DFT results

| crystal | symmetry | system | theory | result | experimental value |
|---|---|---|---|---|---|
| intermetallic Mn2FeCo | P4/mmm | uniaxially strained by +2% along [001] | PBEsol | lattice parameter a 2.766 Å; unit-cell edge length c 5.705 Å; mass per unit volume 8.549 g/cm^3; mean NN distance 2.415 Å; min. Fe–1NN distance 2.410 Å; maximum first-shell Fe–neighbour separation r_max 2.410 Å | - |
| wurtzite CdSe | P63mc | +1% uniaxial strain along [0001] | HSE06@PBE | calculated energy band gap 1.41 eV | unstrained CdSe (P63mc): band gap 1.7 eV (bulk) |